| Crystal | Space group | Case | Functional | Remark | Result |
|---|---|---|---|---|---|
| monoclinic RbO3 | #14 | - | EV93 | - | electronic DOS in a window of about ±0.4 eV centered on the Fermi energy 0.643 states/eV per atom |
| tetragonal La8PtPd5 | #82 | neutral lanthanum vacancy (next to 3 Pd), 28 atoms/cell | HSE06 | - | electronic DOS in a window of about ±0.4 eV centered on the Fermi energy 0.713 states/eV per atom |
| rhombohedral CaTi4O8 | #166 | substitutional nitrogen impurity at the oxygen site (site 2 of 2), 3.12% N doping | HSE06 | doubtful: the cells may differ in a second way, such as a distortion that only some of them made, so their differences needn't come from the stated change | electronic DOS in a window of about ±0.4 eV centered on the Fermi energy 0.129 states/eV per atom |
| orthorhombic LaIrRhAs2 | #67 | substitutional phosphorus impurity at the arsenic site (4-fold site), on 1 of 12 sublattice sites | optB88-vdW | - | electronic DOS in a window of about ±0.4 eV centered on the Fermi energy 0.599 states/eV per atom |
| cubic AgInSn | #216 | substitutional gallium impurity at the indium site, on 1 of 8 sublattice sites | TPSS | doubtful | electronic DOS in a window of about ±0.4 eV centered on the Fermi energy 0.357 states/eV per atom |
| HfTi5N4 | P-1 | neutral N vacancy (next to 1 Hf and 5 Ti), 30-atom cell | HSE06 | - | electronic DOS in a window of about ±0.4 eV centered on the Fermi energy 0.417 states/eV per atom |
| fluorite-type PtSn2 | #225 | substitutional cadmium impurity at the platinum site, on 1 of 8 sublattice sites | PBEsol | doubtful | electronic DOS in a window of about ±0.4 eV centered on the Fermi energy 0.443 states/eV per atom |
| cubic MgScCu2 | #225 | substitutional cadmium impurity at the magnesium site, on 1 of 8 sublattice sites | WC | - | electronic DOS in a window of about ±0.4 eV centered on the Fermi energy 0.636 states/eV per atom |
| triclinic Cd4FeOTe3Se | #1 | - | SCAN+rVV10 | doubtful: the run may have ended in a false, metastable or unconverged electronic or spin state | electronic DOS in a window of about ±0.4 eV centered on the Fermi energy 0.278 states/eV per atom; DOS spin polarization near EF -95.55 % |
| Zr6FeZn | C2/m | neutral Zn-on-Zr antisite (13-fold site), 32-atom cell | r2SCAN | - | electronic DOS in a window of about ±0.4 eV centered on the Fermi energy 1.007 states/eV per atom; DOS spin polarization near EF -6.53 %; net spin magnetic moment per cell 4.43 μB; highest spin magnetic moment among all atomic sites 2.316 μB |
| hexagonal Zr5RuSb3 | #193 | substitutional lead impurity at the antimony site, on 1 of 12 sublattice sites | r2SCAN | - | electronic DOS in a window of about ±0.4 eV centered on the Fermi energy 0.657 states/eV per atom |
| cubic Pd2Si | #225 | substitutional arsenic impurity at the silicon site, on 1 of 8 sublattice sites | AM05 | - | electronic DOS in a window of about ±0.4 eV centered on the Fermi energy 0.505 states/eV per atom |
| theta-Al2Cu | I4/mcm | Mn substituting for Cu, 12.5% Mn | PBEsol | - | electronic DOS in a window of about ±0.4 eV centered on the Fermi energy 0.414 states/eV per atom; DOS spin polarization near EF -6.77 %; net spin magnetic moment per cell 1.288 μB; highest spin magnetic moment among all atomic sites 1.279 μB |
| rhombohedral Y8Pt3PSe4 | #166 | - | MS-PBEl | - | electronic DOS in a window of about ±0.4 eV centered on the Fermi energy 0.616 states/eV per atom |
| Y3Au2Al | P4/mmm | - | vdW-DF | - | electronic DOS in a window of about ±0.4 eV centered on the Fermi energy 0.645 states/eV per atom |
| Ca2Pt3Zn | R-3m | - | HSE12 | - | electronic DOS in a window of about ±0.4 eV centered on the Fermi energy 0.255 states/eV per atom |
| orthorhombic YPdGa2 | #63 | - | HISS | - | electronic DOS in a window of about ±0.4 eV centered on the Fermi energy 0.316 states/eV per atom |
| tetragonal HfTiCu3 | #129 | - | r2SCAN+SOC | - | electronic DOS in a window of about ±0.4 eV centered on the Fermi energy 0.452 states/eV per atom |
| cubic ScWCr4 | #216 | neutral antisite scandium on the chromium sublattice, 24 atoms/cell | LDA | - | electronic DOS in a window of about ±0.4 eV centered on the Fermi energy 0.687 states/eV per atom |
| orthorhombic Sr2Fe3O3S2 | #55 | substitutional chlorine impurity at the sulfur site, on 1 of 8 sublattice sites | r2SCAN | - | electronic DOS in a window of about ±0.4 eV centered on the Fermi energy 0.207 states/eV per atom; DOS spin polarization near EF -86.91 %; net spin magnetic moment per cell 47 μB; highest spin magnetic moment among all atomic sites 3.464 μB |
| trigonal Ni2AgTe3 | #164 | - | vdW-DF2 | - | electronic DOS in a window of about ±0.4 eV centered on the Fermi energy 0.365 states/eV per atom |
| tetragonal Ca4RhPd3 | #123 | neutral rhodium vacancy, 32 atoms/cell | SG4 | - | electronic DOS in a window of about ±0.4 eV centered on the Fermi energy 0.397 states/eV per atom |
| Sc6IrSb2 | P31m | neutral Sb vacancy, 27-atom cell | HSE06 | - | electronic DOS in a window of about ±0.4 eV centered on the Fermi energy 0.769 states/eV per atom |
| monoclinic Ni2CuS6 | #12 | - | SG4 | - | electronic DOS in a window of about ±0.4 eV centered on the Fermi energy 0.544 states/eV per atom |
| triclinic Si7C3Ge4 | #1 | - | r2SCAN+SOC | - | electronic DOS in a window of about ±0.4 eV centered on the Fermi energy 0.070 states/eV per atom |
| cubic Cr2Ru | #227 | - | PBEsol | - | electronic DOS in a window of about ±0.4 eV centered on the Fermi energy 0.822 states/eV per atom |
| ordered WSe0.5Te1.5 | - | neutral antisite tellurium on the selenium sublattice in a sheet, 36 atoms/cell | HSE06 | - | electronic DOS in a window of about ±0.4 eV centered on the Fermi energy 0.123 states/eV per atom |
| tetragonal Sn4Se5 | #87 | - | revTPSS | - | electronic DOS in a window of about ±0.4 eV centered on the Fermi energy 0.457 states/eV per atom |
| triclinic Zr4Ru | #2 | - | r2SCAN+SOC | - | electronic DOS in a window of about ±0.4 eV centered on the Fermi energy 1.013 states/eV per atom |
| orthorhombic LaYNiCu | #38 | neutral antisite nickel on the copper sublattice, 24 atoms/cell | LDA | - | electronic DOS in a window of about ±0.4 eV centered on the Fermi energy 0.851 states/eV per atom |
| tetragonal CoGa4Al | #140 | substitutional lead impurity at the aluminum site, on 1 of 4 sublattice sites | r2SCAN+SOC | - | electronic DOS in a window of about ±0.4 eV centered on the Fermi energy 0.329 states/eV per atom |
| 211 MAX phase Ti2AlC | - | substitutional tungsten impurity at the aluminum site, on 1 of 8 sublattice sites | PBEsol | - | electronic DOS in a window of about ±0.4 eV centered on the Fermi energy 0.562 states/eV per atom |